PBEsol gives GaAlP2 (space group R3m) a volume per atom of 20.3 A^3/atom.